First-principles data

* PbSiCSn (P3m1): LAK DOS within ~0.2 eV of E_F 0.306 states/eV per atom, average Fermi velocity 7.938 10⁵ m/s
* TiRuAl (P-62m): DFT-LDA DOS within ~0.2 eV of E_F 0.895 states/eV per atom
* Co2PtNiAl2 (P4mm): r2SCAN+SOC DOS within ~0.2 eV of E_F 0.549 states/eV per atom, maximum site-projected spin moment 1.647 Bohr magnetons, highest atom-resolved orbital moment m_L in absolute value 0.037 Bohr magnetons
* In4NP2Sb (P3m1): DFT-LDA DOS within ~0.2 eV of E_F 0.120 states/eV per atom
* TaIrGe (P-62m), on the lattice of TaNiGe: optPBE-vdW DOS within ~0.2 eV of E_F 0.789 states/eV per atom
* Re5Ga (Cmmm), -3% biaxial strain in the (100) plane: LAK DOS within ~0.2 eV of E_F 0.789 states/eV per atom
* Pt6Al2B (Fm-3m), on the lattice of Rh6Al2B: GGA-PBEsol DOS within ~0.2 eV of E_F 0.418 states/eV per atom
* AgTeF6 (Fm-3m): DFT-LDA DOS within ~0.2 eV of E_F 0.167 states/eV per atom
* PtAg3 (Pm-3m), at 8 GPa: vdW-DF2 DOS within ~0.2 eV of E_F 0.267 states/eV per atom, average Fermi velocity 9.010 10⁵ m/s
* HfTaSnSe6 (P3m1): r²SCAN DOS within ~0.2 eV of E_F 0.279 states/eV per atom
* BaCaCu2Ag2 (P-3m1): GGA-PBEsol DOS within ~0.2 eV of E_F 0.353 states/eV per atom, ħω_p (directional average) 4.174 eV, in-plane Drude plasma frequency 4.620 eV, ρ_0λ averaged over transport directions 20.02 10⁻¹⁶ Ω m², ρ_0λ within the basal plane 16.78 10⁻¹⁶ Ω m²
* LaHf2Ga2 (I4/mmm): GGA-PBEsol DOS within ~0.2 eV of E_F 1.110 states/eV per atom, ħω_p (directional average) 4.282 eV, in-plane Drude plasma frequency 3.898 eV, unscreened plasma frequency along c 4.961 eV, ρ_0λ averaged over transport directions 11.27 10⁻¹⁶ Ω m², ρ_0λ within the basal plane 12.58 10⁻¹⁶ Ω m²